Simulation summary

gallium bismuth chloride GaBiCl6 in P312
functional: MN12-SX
theoretical E_g: 4.52 eV